## ordered PbHf0.5Ti0.5O3 [I4/m], uniaxial [100] strain of +3%
MACE-MPA-0 (machine-learned potential) results
energy relative to the unstrained cell: 6.763 meV/atom
uniaxial stress, positive in tension: 5.379 GPa

## zinc-blende gallium(III) nitride [F-43m], +1.2% (001) biaxial strain
PBEsol results
static permittivity: 11
observed: unstrained GaN (zincblende, F-43m): static permittivity 9.3

## SrBiO2I [Cmcm], +1% (010) biaxial strain
r²SCAN+D4 results
energy relative to the unstrained cell: 1.677 meV/atom
mean in-plane stress, positive in tension: 1.160 GPa

## ordered Sr0.5Ca0.5RuO3 [I-42m], +3% (001) biaxial strain
PBEsol results
density of states within about 0.2 eV of the Fermi level: 0.751 states/eV per atom
largest spin moment on one atom: 0.001 μB
energy relative to the unstrained cell: 4.383 meV/atom
mean in-plane stress, positive in tension: 3.109 GPa
spin polarisation near the Fermi level: -9.78 %